{"formula": "NbV₂TiO₈", "sg": "Cmmm", "case": "(001) plane strained biaxially by -0.5%", "xc": "PBEsol", "net magnetization [μB per atom]": 0.25}
{"formula": "AlInN2", "sg": "P4/mmm", "xc": "PBE", "Voigt–Reuss–Hill shear modulus [GPa]": 126.7, "Hill Young's modulus EH [GPa]": 312.5, "C11 [GPa]": 395.4, "C12 [GPa]": 50.41, "C13 [GPa]": 140.4}